Computed values

According to r2SCAN meta-GGA, Mg at the Σ9 (114)[1-10] symmetric tilt grain boundary in bcc Mo (substituting on the most compressed Mo site, one solute atom per 0.84 nm²) (remark: this method missed its lab check) has an impurity segregation energy with respect to the substitutional position in bulk Mo (negative = attractive) of 0.10 eV.